Simulation summary

otherwise uncovered Si₀.₅Ge₀.₅(001)-2×1, commensurate with the silicon lattice at −2.0% strain, reaction SbH* → Sb* + H* (decomposition of an adsorbed fragment; the group's H moves to a surface Si atom that is two bonds from its site) bridging the two atoms of one dimer (Si and Si), 2.36 nm² cell; r2SCAN+rVV10 (remark: one random arrangement of the alloy); bond distance of the new H-Si bond in the product state: 1.49 Å